Within r2SCAN+D3(BJ)-ATM, substitutional cadmium on the zinc site in Zn2Si3O8 in No. 12 (substituted fraction x = 1/6) is found to have an energy of substitution of 1.61 eV. Within r²SCAN, ordered Sr0.25Ca0.75O3 in No. 5 is found to have a formation energy per atom of -1.57 eV atom⁻¹. a CoCaF4(001) slab in No. 88 (thickness t = 5.5 Å) was studied in HSEsol, where its calculated VBM–CBM gap equals 5.09 eV. Within r²SCAN, substitutional zirconium on the yttrium site in AlSc2YC in No. 123 (substituted fraction x = 1/8) is found to have a cell parameter a of 4.532 Å, a unit cell dimension c of 4.800 Å, an avg. dopant–NN distance (2 neighbors) of 2.293 Å and a volumetric strain based on volume per atom of -1.204 %. Within GGA-PBEsol, Nb substituting for Si in beta-cristobalite SiO2 in I-42d (1 in 16) is found to have a net spin magnetic moment per cell of 1 μ_B. a GaMoO3(110) slab in No. 15 (thickness t = 13.4 Å) was studied in r²SCAN (remark: not the ground state), where its calculated VBM–CBM gap equals 0.73 eV. Within r²SCAN, SnTa2O6 in No. 12 is found to have a formation energy per atom of -2.63 eV atom⁻¹. Within r²SCAN, substitutional hafnium on the tantalum site in TaB (tantalum monoboride) in No. 63 (substituted fraction x = 1/14) is found to have an energy of substitution of 0.06 eV. Al5Rh6Mn in No. 65 was studied in LDA, where its total magnetic moment per atom equals 0.37 Bohr magnetons per atom. Within r2SCAN+rVV10, IrLaO4 in No. 14 is found to have a V/N of 13.0 Å³ per atom. Within r²SCAN, the (010) surface of Y3FeAg in P21/m (7.6 Å film) is found to have a surface energy σ of 1.03 J m-2. Within HISS, the (001) surface of CoGe in Pnma (12.1 Å film) (remark: doubtful: it includes the strain energy of another functional's geometry) is found to have a surface energy σ of 2.04 J m-2. Within MACE-MPA-0 (machine-learned potential), In3AlP2SbAs in Cm is found to have a shear modulus (VRH average) of 25.42 GPa, a VRH Young's modulus of 66.86 GPa, an ω_max(Γ) of the simulation cell of 368.8 cm-1, a mixing energy relative to In3AlP2As2 and In3AlP2Sb2 in the Cmm2 structure of 9.165 meV atom⁻¹, an isotropic Poisson ratio (VRH) of 0.315 and a theoretical Vickers hardness (H_v, empirical model) of 3.838 GPa. Ru substituting for Ge in A15 V3Ge in Pm-3n (1 in 8) was studied in r²SCAN, where its cell parameter a equals 4.733 Å, its avg. dopant–NN distance (12 neighbors) equals 2.650 Å and its volumetric strain based on volume per atom equals -0.160 %. Within HSE, a neutral Nb-on-Ta antisite in Ta2Nb4CN5 in P-6m2 (48-atom cell) is found to have a DOS near E_F (about ±0.4 eV) of 0.222 states/eV per atom. Within PBEsol+DMFT, a neutral vacancy on the silicon sublattice (4-fold site) in Fe4ZrCaSi4 in No. 123 (40-site supercell) is found to have a largest long-lived d-shell local moment in the paramagnetic state of 1.148 μ_B and a max. instantaneous d moment of 2.014 μ_B. Within PET-OMAD-S (machine-learned potential), the (110) surface of InGa2As3 in C2221 (5.5 Å film) is found to have a surface energy σ of 0.67 J m-2. The neutral nitrogen interstitial in W6Ta5Hf in No. 12 (24-atom simulation cell, with respect to the elemental phases) was studied in MS-PBEl (remark: doubtful: it includes the strain energy of another functional's geometry), where its ΔE_f equals -1.69 eV. Ca3GeN3 in No. 148 was studied in LDA, where its electron effective mass m* equals 0.95 m0. A freestanding sheet of TlCaI3 in No. 11 (1L) was studied in vdW-DF-cx, where its hole effective mass (harmonic mean over directions) equals 0.853 m0. RuAgKCl6 in No. 149 was studied in MACE-MPA-0 (machine-learned potential), where its formation energy per atom equals -0.96 eV atom⁻¹. Substitutional aluminum on the germanium site (5-fold site) in Ni4CoY2Ge3 in No. 115 (substituted fraction x = 1/9) was studied in r²SCAN, where its cell parameter a equals 3.992 Å, its unit cell dimension c equals 9.737 Å, its avg. dopant–NN distance (5 neighbors) equals 2.386 Å and its volumetric strain based on volume per atom equals 0.279 %. La2PuB6C3 in R-3m was studied in PET-OMat-S (machine-learned potential) (remark: not the ground state), where its V/N equals 12.4 Å³ per atom. Within rVV10, Sn5MgTe6 in No. 12 (remark: doubtful: it includes the strain energy of another functional's geometry) is found to have a formation energy per atom of -0.37 eV atom⁻¹. Within HSE03, Sn2Ir2Ca in No. 67 is found to have a DOS near E_F (about ±0.4 eV) of 0.400 states/eV per atom. Substitutional gallium on the germanium site in Cs2GeF2Cl4 in No. 139 (substituted fraction x = 1/4) was studied in GGA-PBEsol (remark: doubtful), where its net spin magnetic moment per cell equals 0.315 μ_B and its largest on-site spin moment equals 0.030 μ_B. Within PBEsol+SOC, PuRh3 in Pm-3m is found to have a DOS near E_F (about ±0.4 eV) of 2.268 states/eV per atom. SiSbTe3 in No. 148 was studied in optPBE-vdW, where its lowest zone-center optical phonon frequency (negative if imaginary) equals 36.19 cm-1. Substitutional aluminum on the germanium site (site 2 of 2) in Ge2Bi2Te5 in No. 160 (substituted fraction x = 1/8) was studied in HSE, where its calculated ε(lowest unoccupied) − ε(highest occupied) equals 0.039 eV, its net spin magnetic moment per cell equals 1 μ_B and its largest on-site spin moment equals 0.149 μ_B. Within HSE, substitutional sodium on the strontium site in FeSrB in No. 129 (substituted fraction x = 1/8) is found to have a DOS near E_F (about ±0.4 eV) of 0.362 states/eV per atom, an electron spin polarization in an energy window around E_F of -2.09 %, a net spin magnetic moment per cell of 11.42 μ_B and a largest on-site spin moment of 1.633 μ_B. Ga2ZnAl3Cu10 in No. 38 was studied in PET-OMAD-S (machine-learned potential) (remark: doubtful: it relaxed to a cell whose proportions differ from the given one's by over 8%), where its formation energy per atom equals -0.16 eV atom⁻¹. Within r²SCAN, InAg3Ba in No. 107 is found to have a DOS near E_F (about ±0.2 eV) of 0.442 states/eV per atom.